Task: estimate the r2SCAN+rVV10 result for acetylacetone (enol) adsorbed on amorphous SiO2 with 4.1 F per nm² (coverage 0.69 per nm², intact) (remark: one small patch, and a learned potential made the glass; the surface is metastable, as it has a lower form).
Answer: net charge of the adsorbed species by Bader partitioning 0.02 e and vacuum energy level shift on adsorption -0.43 eV

Q: What does B2GP-PLYP-D3(BJ)//ωB97X-D3(BJ) give for the gas-phase dissociation MoCp(OH) → MoCp + OH (remark: not checked against measurements)?
A: The dissociation energy at 0 K is 5.52 eV.

Task: estimate the LAK on r2SCAN geometries result for an O atom (bonded to 2 In, 1 Ga and 1 Zn at 1.87 to 2.35 Å) in non-crystalline InGaZnO4 (defect-free, quenched sample 7) (remark: such values missed their lab check; a learned potential made the glass).
Answer: ¹⁷O quadrupole coupling C_Q (eQV_zz/h) -2.22 MHz

Task: estimate the harmonic transition-state theory on optB88-vdW//rev-vdW-DF2 result for CH3CCH2_ad → CH2CCH2_ad + H_ad on δ-Ni2Si (100) (Ni-terminated, axes b < a < c) (remark: the same calculation in rev-vdW-DF2 missed its lab check on barriers).
Answer: log10(k1/s⁻¹), forward step, T = 200 °C 4.0, log10(k1/s⁻¹), forward step, T = 300 °C 5.6, log10(k1/s⁻¹), forward step, T = 400 °C 6.7 and log10 kb (s⁻¹ per site, unit coverages) at 300 °C 8.5

Task: estimate the GGA-PBEsol result for the band of the N-H stretch of weakly hydrogen-bonded NH bonded to Mo and Si (one mode per cell) at the reacting site after the step N-H* + MoO2Cl2 → N-MoO2Cl* + HCl on Si(100)-(2×1) surface made up of H–Si–Si–NH2 dimers with all NH2 groups on one side of the row (1.2 nm² cell) (remark: not checked against measurements; the product may have lower forms).
Answer: infrared intensity I⊥ (per cell, field perpendicular to the surface plane) 19 km/mol

Task: estimate the GGA-PBEsol result for the band of the N-H stretch of weakly hydrogen-bonded NH2 bonded to Al and N (one mode per cell) at the reacting site after the step N2H4(g) → N2H3* + H* (at two bonded surface atoms (bare Al and bare N)) on clean AlN(10-10) (1.2 nm² cell) (remark: the product may have lower forms).
Answer: harmonic vibrational frequency 3012 1/cm

Q: What does r2SCAN+rVV10 give for the etch step CCl4(g) → CCl3 (on 2 Pd) + Cl (on 3 Pd), where the CCl3 is held only through its Cl, with no bond from its C to the surface (CCl4 breaking its C-Cl bond) on clean Pd(111) surface (1.05 nm² cell) (remark: r2SCAN+rVV10's magnetism here may be an artefact)?
A: The Bader charge on the reacting Pd atom in the transition state is 0.05 e, the Bader charge on the reacting C atom in the transition state is 0.46 e and the Bader charge on the reacting Cl atom in the transition state is -0.21 e.

Task: estimate the HSE06 ΔSCF on r2SCAN geometries result for F on O's site next to Ga on Al's site in α-Al2O3 in R-3c (charge -1, atom: F with 3 Al at 1.77 to 2.05 Å, 1 O at 2.21 Å and 1 Ga at 2.31 Å, part of the defect) (remark: such values missed their lab check, which had only other elements).
Answer: ΔEB(F 1s) relative to F_O (q = +1) -1.98 eV

Q: What does r2SCAN-D4//ωB97X-D3(BJ) give for the gas-phase ion-pair formation e⁻ + GaF3(py) → GaF2(py)⁺ + F⁻ + e⁻ (py: pyridine) (remark: not checked against measurements)?
A: The minimum energy thermochemically required for the reaction at 0 K is 8.78 eV.

Task: estimate the ωB97M-V/SMD//B3LYP-D4 result for B(OH)2(NHBH2) + H2O → BH2(NH2) + B(OH)3 (in water) (undissociated molecules at 1 mol/L in pure water, no explicit solvent) (remark: checked against only a few measurements).
Answer: ΔrG(25 °C) -46.1 kJ mol⁻¹ and electronic energy of reaction -34.2 kJ mol⁻¹

Q: What does HISS give for an O vacancy near the interface of amorphous HfO2 on amorphous InGaZnO4 (0.9 Å into the amorphous InGaZnO4 from interface 2, at a site bonded to 2 Ga + 1 Hf, Fermi level at the VBM of amorphous InGaZnO4, against O2 molecules) (remark: one site in one model; not checked against measurements)?
A: The formation energy for a defect charge of 0 is 5.01 eV.

Task: estimate the r2SCAN + T-matrix and Boltzmann transport result for Ni on Mg's site in MgO in Fm-3m (charge +2, no free-carrier scattering, 1e20 defects/cm³) (remark: this method missed its lab check on dopants that give free carriers).
Answer: mean inverse phonon lifetime at 2 THz from the defect mass difference alone 0.21 ns⁻¹, mean inverse phonon lifetime at 3 THz from the defect mass difference alone 1.5 ns⁻¹, mean inverse phonon lifetime at 4 THz from the defect mass difference alone 7.8 ns⁻¹, mean inverse phonon lifetime at 6 THz from the defect mass difference alone 150 ns⁻¹, mean inverse phonon lifetime at 8 THz from the defect mass difference alone 41 ns⁻¹ and mean inverse phonon lifetime at 12 THz from the defect mass difference alone 18 ns⁻¹

Task: estimate the PBE0-D3(BJ) result for the gas-phase reaction MgCpCl → MgCp + Cl (remark: not checked against measurements).
Answer: bond dissociation energy at 298 K (as an enthalpy) 463.0 kJ mol⁻¹ and reaction entropy at 298 K and 1 bar 126 J/(mol K)

Task: estimate the rev-vdW-DF2 result for Ru(CH2CHCH2)(cod) adsorbed on Ru(0001) (cod: 1,5-cyclooctadiene).
Answer: net charge of the adsorbed species by Bader analysis -0.38 e, ΔΦ upon adsorption (1 adsorbate per 1.59 nm²) -1.04 eV and highest harmonic vibrational frequency of the adsorbate 3020 1/cm

Q: What does detailed balance with unit sticking on rev-vdW-DF2 give for Si2H6* on the Si-terminated hexagonal MoSi2(10-11) surface (remark: this method missed its lab check on binding energies)?
A: The log10(k_des/s⁻¹) at 200 °C is 11.2, the log10(k_des/s⁻¹) at 300 °C is 11.7 and the log10(k_des/s⁻¹) at 400 °C is 12.1.

Task: estimate the GGA-PBEsol result for the band of the O-H stretch of weakly hydrogen-bonded OH bonded to two Zr (one mode per cell) at the reacting site after the step O-H* + HfCl4 → O-HfCl3* + HCl on hydroxylated (-111) face of monoclinic-phase ZrO2 with bridge-bonded OH at an areal density of 4.5 nm⁻² (1.3 nm² cell) (remark: not checked against measurements; the product may have lower forms).
Answer: infrared intensity I⊥ (per cell, field perpendicular to the surface plane) 53 km/mol

Task: estimate the GGA-PBEsol result for diffusion of the Si vacancy along the Σ5 (210)[001] symmetric tilt grain boundary in fluorite NiSi2 (remark: not checked against measurements).
Answer: [001] migration barrier 0.93 eV, [1-20] migration barrier 0.93 eV, migration barrier along the easiest direction, referenced to bulk -0.31 eV and migration barrier in the easiest direction minus the bulk's, plus the segregation energy -0.35 eV

Task: estimate the RPBE//rev-vdW-DF2 result for the reaction Al(N(CH3)2)I2* → Al(N(CH3)2)I* + I* on Al-terminated Al3Ti(110).
Answer: intrinsic activation energy of the surface step, from the adsorbed reactant 0.04 eV and energy of the activated complex relative to the reactant in the gas phase -1.31 eV

Task: estimate the transition-state theory with Eckart tunneling on ωB97M-V//ωB97X-D3(BJ) result for the gas-phase protolysis MoCp(CO)2(NO) + HCOOH → Mo(HCOO)(CO)2(NO) + CpH (remark: this method missed its lab check on rates).
Answer: log10 of the bimolecular rate constant in cm³/(molecule·s) at 100 °C (high-pressure limit) -33.4, log10 of the bimolecular rate constant in cm³/(molecule·s) at 200 °C (high-pressure limit) -29.6, log10 of the bimolecular rate constant in cm³/(molecule·s) at 300 °C (high-pressure limit) -27.0 and log10 of the bimolecular rate constant in cm³/(molecule·s) at 400 °C (high-pressure limit) -25.2

Task: estimate the ωB97X-D3(BJ) result for the gas-phase reaction HfCp2Cl2 + cyclo[CH2SiH2CH2SiH2] → Hf(CH2SiH2CH2SiH2Cl)Cp2Cl (second reactant: a molecular model of a carbosilane ring of two Si; surface modeled: a low-k organosilicate).
Answer: Hf Hirshfeld charge (product) 0.53 e and Hirshfeld partial charge on Si at the reaction center of the product 0.33 e

Task: estimate the GGA-PBEsol result for a random distribution of iridium vacancies in cubic AlIr in Pm-3m, #221 (6.1 per 100 lattice sites, or 12% of the Ir sites).
Answer: typical dNN(Ir–Ir) 2.94 Å, typical separation of Ir from its nearest Al neighbour 2.55 Å and typical dNN(Al–Al) 2.86 Å

Task: estimate the r2SCAN meta-GGA result for C at a vacancy trap on the Ni sublattice of cubic AlNi3 in Pm-3m, #221 (C next to 5 Ni) (remark: run without spin, though r2SCAN would give the crystal moments).
Answer: QTAIM atomic charge q(C) -0.76 e and C Bader volume 8.6 Å³

Q: What does transition-state theory on r2SCAN+rVV10 give for the reaction Si-N + H2O → Si-OH + H-N of one molecule with one Si-N bond in a-SiCN:H (39 at.% H, Si36N22C28H54) (at one 1.72 Å bond picked as typical, with the attacked Si bonded to 3 N and 1 C, and the leaving N to 1 H and 2 Si at angles of 118° and 128° to the bond) (remark: not checked against measurements; the glass is a bond-switching model; other bonds change too; rough, as the saddle's unstable mode wasn't resolved; leaves out any barrier to the bond's final parting; no tunnelling or back reaction)?
A: The common logarithm of the preexponential factor A in s⁻¹ (T = 25 °C, zero-point contribution included) is 10.7, the log₁₀ of the elementary-step rate constant in s⁻¹ once the molecule has reached the bond, at 400 °C is -3.9, the log10 of the reaction rate per bond in s⁻¹ at 400 °C, in equilibrium with the gas at 1 bar is -8.7, the common logarithm of the preexponential factor A in s⁻¹ (T = 400 °C, zero-point contribution included) is 10.7, the log₁₀ of the elementary-step rate constant in s⁻¹ once the molecule has reached the bond, at 900 °C is 2.3 and the log10 of the reaction rate per bond in s⁻¹ at 900 °C, in equilibrium with the gas at 1 bar is -3.1.

Task: estimate the r2SCAN+rVV10 result for NaCl-type AlN with 25% Ca and 25% Zr substitution on the cation sublattice (stress-free, one quasi-random Al24Ca12Zr12N48 cell).
Answer: mean net Bader charge of Al 2.49 e, mean net Bader charge of Zr 2.34 e, mean net Bader charge of Ca 1.42 e and mean net Bader charge of N -2.18 e